First-principles data

pyrochlore yttrium hafnate (Fd$\bar{3}$m) was studied in HSE06, where its calculated E$_{gap}$ equals 4.77 eV.

Within G0W0 from r²SCAN, CrVO4-type VPO4 (Cmcm) (start: r²SCAN) is found to have a fundamental gap from single-shot GW on top of r²SCAN of 2.76 eV, a smallest same-spin direct gap from G0W0 on top of r²SCAN of 2.76 eV, a spin splitting of the conduction band edge (r2SCAN+G0W0) of 0.00 eV and a quasiparticle spin splitting of the VB edge in r²SCAN-based G_0W_0 of 0.00 eV.

The (1-10) surface of NbSb3O7 (P-1) was studied in r²SCAN+rVV10, where its E$_{surf}$ equals 0.57 J/m².

Ga$_{2}$GeO$_{5}$ (Pnnm) was studied in HSE06, where its ΔE$_{f}$ equals -1.87 eV/atom.

Sn$_{2}$CuBa (Cmcm) was studied in r²SCAN+rVV10, where its hyperbolic bandwidth equals 0.00 eV, its CIE 1976 a,b chroma equals 4, its CIELAB lightness equals 75, its CIELAB a* equals 0.00, its b* equals 4 and its plasma energy (minimum over polarisation directions) equals 2.65 eV.

Within PBEsol, Ca6TiO8 (Fm-3m) (temperature: 300) is found to have a PBEsol phonon thermal conductivity in the c direction at 300 K from the Boltzmann transport equation of 7.13 W/m-K.

GaZn$_{2}$NaSe$_{4}$ (I$\bar{4}$2m) was studied in r²SCAN, where its V/N equals 24.6 Å3/atom.

Sr$_{2}$GeS$_{4}$ (P2$_{1}$/m) was studied in HSE06, where its calculated direct band gap equals 3.50 eV.

V$_{2}$AlBa$_{2}$F$_{11}$ (P3$_{2}$) was studied in r²SCAN+U, with HSE06's ε∞, where its largest squared coupling factor of the longitudinal thickness mode equals 7.7 %, its maximum piezoelectric voltage constant g$_{33}$ equals 205.8 mV m/N, its highest thin-film figure of merit for energy harvesting (e31,f²/ε) equals 3.4 GPa and its maximum thickness-shear electromechanical coupling coefficient k² equals 9.3 %.

Hf$_{2}$AcN$_{3}$ (Immm) was studied in r²SCAN, where its modulus of rigidity equals 108 GPa and its E equals 273 GPa.

Within r²SCAN+rVV10, ZrSnO4 (P2/c) is found to have a ρ of 6.26 g/cm^3, an energy relative to competing phases of 43 meV per atom and a cohesive energy of 6.31 eV/atom.

Within r²SCAN's bands fitted to HSE06's (with spin-orbit coupling), orthorhombic iron disilicide (temperature: 600, bands: hse06, doping: 19) is found to have an E$_{g}$ used (HSE06+SOC, < 0 for band overlap) of 1.60 eV.

Within linear response in PBEsol, ZnCu$_{2}$Zr (Fm$\bar{3}$m) is found to have a λ of 0.33.

Within r²SCAN, Ag1 Nd3 Se7 Si1 (P6_3, No. 173) is found to have a ΔE$_{f}$ of -1.57 eV/atom.

the V$_{5}$Ge$_{3}$(0001) surface (P6$_{3}$/mcm) was studied in r²SCAN, where its electron work function equals 3.67 eV.

Within r²SCAN+rVV10, HfSc$_{3}$O (Pm$\bar{3}$m) (spin polarization neglected) is found to have a ΔE$_{f}$ of -1.15 eV/atom.